First-principles data

Rb2BaNpSe4 (P2/m) by r2SCAN+rVV10 → magnetic moment per atom 0.38 Bohr magnetons per atom
PdPbNaF$_{6}$ (P4$_{2}$nm) by r²SCAN → Pb 6s PDOS per atom integrated over occupied states 1.9, Pb 6s-band center vs. VBM (occupied states) -5.26 eV, Pb 6p PDOS per atom integrated over occupied states 0.6, Pb 6p-band center vs. VBM (occupied states) -4.36 eV, Pd 4d PDOS per atom integrated over occupied states 7.9, Pd 4d-band center vs. VBM (occupied states) -3.06 eV
Bi$_{2}$GaBa (P4/mmm) by r2SCAN+rVV10 → CIELAB lightness L* 87, a* value 0.00, CIE 1976 b* coordinate 2, CIELAB chroma C* 2
SnMg$_{5}$Li$_{3}$As$_{3}$ (R3m) by HSE → calculated minimum direct energy gap 0.65 eV, calculated band gap including spin-orbit coupling 0.14 eV, calculated smallest direct gap including spin–orbit coupling (SOC) 0.49 eV
La4CuZn3 (P4/mmm) by r²SCAN → real part of the dielectric function at 633 nm -3.4, imaginary permittivity ε″ at 633 nm 20
Ga$_{5}$Ir$_{3}$Sc$_{2}$ (Cmc2$_{1}$) by r²SCAN → Bader volume averaged over Sc sites 11.0 Å^3, Bader volume averaged over Ir sites 24.1 Å^3, Bader volume averaged over Ga sites 14.4 Å^3
Pt$_{3}$Nb$_{12}$Ta (Pmmm) by r²SCAN → rigidity modulus 92.3 GPa, Young modulus 241 GPa, Poisson's ratio ν 0.31, crystal density 11.1 g/cm³, incompressibility K 209 GPa, A^U 0.35
GaMn$_{4}$Cr (C2/m) by r2SCAN + SOC → magnetocrystalline anisotropy energy per unit volume 0.26 MJ/m³, magnetocrystalline anisotropy (MCA) 0.028 meV per magnetic atom